* Sr4Au4AsPBi2 (#44): DFT (PBEsol) enthalpy of mixing ΔH_mix from the P-6m2 end members Sr2Au2AsBi and Sr2Au2PBi -1.869 meV/atom